Calculated properties

La<sub>4</sub>S<sub>2</sub>Br<sub>3</sub> (P-3m1, trigonal)
functional: r2SCAN+rVV10
unscreened intraband plasma energy: 3.13 eV
smallest principal value of unscreened ħω_p: 0.16 eV
lowest bulk plasmon energy: 11.23 eV
LSPR quality factor −ε′/ε″ (λ = 633 nm): 1.4
solar absorptivity of the opaque material: 47 %
visible light transmittance of a 10 nm film: 74 %

Fe<sub>2</sub>CoSi (Pmmm, orthorhombic)
functional: r2SCAN
first-neighbor distance r(Co–Si): 2.42 Å
closest Fe–Fe contact distance: 2.42 Å

Hg<sub>2</sub>F<sub>5</sub> (P-1, triclinic)
functional: r2SCAN shifted to the HSE06 gap
calculated excess of the optical onset over the energy gap: 0.03 eV
direct-transition absorption onset at α = 10 × 10⁴ cm⁻¹: 1.79 eV
absorption coefficient at 589 nm from direct transitions: 2.9 per μm
limiting efficiency of a 0.5-micrometre-thick solar cell based on the direct absorption spectrum: 28.8 %

La<sub>3</sub>Pd<sub>3</sub>Ga (C2/m, monoclinic)
functional: r2SCAN
first-neighbor distance r(Pd–Ga): 2.50 Å
closest Pd–Pd contact distance: 2.93 Å
first-neighbor distance r(La–Pd): 3.03 Å

LiAc4AgO8 (Cmmm)
functional: r2SCAN
⟨q<sub>Bader</sub>⟩(Li): 0.91 e
⟨q<sub>Bader</sub>⟩(Ag): 1.00 e
⟨q<sub>Bader</sub>⟩(Ac): 2.23 e
⟨q<sub>Bader</sub>⟩(O): -1.36 e

HfNbSn<sub>4</sub> (I4/mcm, tetragonal), tin-119 Mössbauer spectra
functional: r2SCAN
Sn Mössbauer isomer shift with respect to CaSnO<sub>3</sub> or SnO<sub>2</sub>: 2.07 mm/s
quadrupole splitting ΔE<sub>Q</sub> of Sn: 1.98 mm/s
main component V<sub>zz</sub> of the EFG tensor at Sn: -23.7 ×10²¹ V/m²
Sn quadrupolar asymmetry parameter η<sub>Q</sub>: 0.25

Ba3Pt2Bi3 (Cmcm)
functional: r2SCAN+rVV10
abs. cross section per particle volume (small sphere in water, 400–700 nm): 13 μm²/μm³
abs. cross section per particle volume (small sphere in water, 700–1350 nm): 7.9 μm²/μm³

TbBiCl<sub>6</sub> (C2, monoclinic)
functional: HSE06
remark: 4f levels left out
calculated E<sub>gap</sub>: 5.08 eV